Computed values

- amorphous InGaZnO4 generated with a cooling rate of 3 K/ps, Zn atom (neighbours O at 1.87, 1.98, 2.02 and 2.43 Å; H at 1.70 Å; nearest metal Zn at 2.80 Å; 1.7 Å from the defect) at an O vacancy holding one H (charge 0; as H on metal; the missing O was bonded to 2 In, 1 Ga and 1 Zn; nearest metals In at 1.6 Å, Ga at 2.3 Å, Zn at 2.3 Å, In at 2.4 Å and Ga at 3.4 Å): r²SCAN (remark: not checked against measurements; a learned potential made the glass; it may ionize in a larger cell; the isotropic part lacks core polarization; this form is never the stable one in HSE06) isotropic part of the ⁶⁷Zn hyperfine interaction 23.1 MHz, principal ⁶⁷Zn hyperfine coupling constant of smallest magnitude 20.7 MHz, intermediate-magnitude ⁶⁷Zn A-tensor principal component 21.4 MHz, principal ⁶⁷Zn hyperfine coupling constant of largest magnitude 27.2 MHz
- amorphous SiO2 with 4.1×10¹⁴ OH/cm², reaction O-H* + (O)2HfCl2* → (O)3HfCl* + HCl (later ligand exchange; following O-H* + HfCl4 → O-HfCl3* + HCl and then O-H* + O-HfCl3* → (O)2HfCl2* + HCl; the grafted Hf is bonded to two O and one OH of the surface), 1.45 nm² surface cell: transition-state theory on rev-vdW-DF2//r²SCAN+rVV10 (remark: r2SCAN+rVV10 missed its lab check on barriers; one patch of a glass that a learned potential made; the products lie above the transition state) log10 of the rate constant in s⁻¹ at 100 °C 2.7, log10 of the rate constant in s⁻¹ at 200 °C 5.0, log10 of the rate constant in s⁻¹ at 300 °C 6.4, log10 of the rate constant in s⁻¹ at 400 °C 7.5